SOGGA gives a copper dopant on a nickel site (site 3 of 3) in Pt4PdNi3Ge8 [No. 8] (1 in every 6 substituted) an electronic DOS in a window of about ±0.4 eV centered on the Fermi energy of 0.319 states/eV per atom.

DFT (r2SCAN) predicts that a zinc dopant on an arsenic site in BaRh2SnAs [No. 107] (1 in every 5 substituted) has an electronic DOS in a window of about ±0.4 eV centered on the Fermi energy of 0.404 states/eV per atom.